[HSE06 on r²SCAN geometries] amorphous Ga-Zn oxide (Ga:Zn = 1:2), O atom (bonded to 4 Zn; 3.93 Å from the defect) at interstitial H (charge +1; as a hydroxyl; nearest metals Zn at 2.5 Å, Zn at 2.7 Å, Zn at 2.8 Å, Ga at 2.8 Å and Ga at 3.1 Å) (remark: such values missed their lab check; a learned potential made the glass; includes a lasting rearrangement of the glass): quadrupole coupling C_Q of ¹⁷O = 3.27 MHz
[LDA on r²SCAN+rVV10 geometries] a free-standing (11-20) film of 8 cation layers cut from wurtzite (P63mc) AlN, bare (remark: not checked against measurements): surface energy (mean of both faces) = 2.58 J/m2, energy relative to the bulk wurtzite (P63mc) phase = 537.6 meV per cation, magnitude of the difference between its faces' vacuum levels = 0.01 eV
[ωB97X-D3(BJ)] insertion SiH2I2(g) + SiH2(g) → SiH2ISiH2I(g): reaction entropy at 298 K and 1 bar = -156.1 J/(mol K), zero-point contribution to the reaction enthalpy = 15.0 kJ/mol
[PBEsol on rescaled r²SCAN geometries] Rh (rhodium metal) (No. 225), freestanding 1.1-nm-thick (111)-oriented thin film, 5 atomic layers thick, top surface covered by an ordered nitrogen overlayer at 8 atoms nm⁻², T = 300 K, current ∥ [1-21] (remark: not checked against measurements; functionals differ widely on its moments): ballistic conductance per width = 22.1 G₀/nm, ballistic conductance per cross-sectional area = 1.57 ×10¹⁵ S/m², ratio to the bulk's ballistic conductance per area = 0.675, ratio to the bulk's conductivity (at the same constant relaxation time) = 0.458, ratio to the clean film's ballistic conductance (along the same crystal direction) = 0.842
[r²SCAN+rVV10] polar orthorhombic (Pca21) HfO2 with Ce on 6.25% of the cation sites, (001) film at +2% biaxial strain, one quasi-random Hf30Ce2O64 cell, uniform polarization reversal with the polar and spacer layers swapping roles (remark: not checked against measurements): energy of the reversed state relative to the start, with the dopants left in place = 0.0 meV per formula unit, spontaneous polarization (half the charge switched along c) = 44.4 μC/cm²
[PBE0-D3(BJ)] gas-phase reaction Ru(cod)(CO)3 → Ru(cod)(CO)2 + CO, cod: 1,5-cyclooctadiene (remark: this method missed its lab check): bond dissociation enthalpy at 298 K = 149.3 kJ/mol, reaction entropy at 298 K and 1 bar = 152 J/(mol K)
[rev-vdW-DF2//PBE0-D3(BJ)] the gas-phase reaction Al(CH2CHCH2)(N(CH3)2)2 → Al(N(CH3)2)2 + CH2CHCH2 (remark: not checked against measurements): reaction enthalpy at 298 K = 257.9 kJ/mol
[scalar-relativistic ωB97M-V] an isolated pair of neutral Ar and Sr atoms, lowest electronic state found, relative to the separate atoms (remark: not checked against measurements): interaction energy (3.25 Å apart) = 0.178 eV, interaction energy (3.5 Å apart) = 0.101 eV, interaction energy (3.75 Å apart) = 0.050 eV, interaction energy (4 Å apart) = 0.019 eV
[DFT (PBEsol)] CoSi2 (cobalt disilicide) (No. 225), fluorite structure, equibiaxial tensile strain in the (100) plane, relaxed along the plane normal (remark: past the first instability in r2SCAN): mean in-plane true stress (at 26% biaxial strain) = 32.6 GPa, mean in-plane true stress (at 28% biaxial strain) = 32.2 GPa, mean in-plane true stress (at 30% biaxial strain) = 31.8 GPa
[transition-state theory with Eckart tunneling on CCSD(T)//ωB97X-D3(BJ)] ligand redistribution In(CH3)3(g) + SiH2Cl2(g) → InH(CH3)2(g) + SiHCl2CH3(g) (remark: not checked against measurements; its basis overbinds saddles with such heavy atoms, so the barrier is probably too low): log10 of the rate constant in cm³ molecule⁻¹ s⁻¹ (100 °C, high-pressure limit) = -27.4, log10 of the rate constant in cm³ molecule⁻¹ s⁻¹ (200 °C, high-pressure limit) = -24.9, log10 of the rate constant in cm³ molecule⁻¹ s⁻¹ (300 °C, high-pressure limit) = -23.3, log10 of the rate constant in cm³ molecule⁻¹ s⁻¹ (400 °C, high-pressure limit) = -22.1
[transition-state theory on r²SCAN+rVV10] clean (0001) facet of Ru, reaction CHO2* + H2O → HCOOH + OH* at a full inhibitor layer of HCOOH (bound by HCOOH → CHO2* + ½ H2; 7.6 per nm²), lateral cell area 1.57 nm², under 10 Pa of gas (remark: this method missed its lab check on layers' densities and losses): Arrhenius activation energy of the reaction from the adsorbed state (250 °C) = 1.84 eV, log10 of the prefactor of the reaction from the adsorbed state in s⁻¹ (250 °C) = 13.1, log10 of the rate constant of the reaction from the adsorbed state in s⁻¹ (250 °C) = -4.6, log10 of the reaction probability per collision (250 °C) = -12.5
[BEEF-vdW on rescaled rev-vdW-DF2 geometries] Ga in place of one Al atom 2.8 Å below the Al-terminated RuAl(100) surface (remark: the same calculation in rev-vdW-DF2 missed its lab check on pure metals): substitution energy (Ga taken from gaseous GaH3 minus 3/2 H2, Al returned to solid Al) = -0.59 eV, segregation energy (from the like site 5.8 Å deep, negative if this site is favored) = 0.00 eV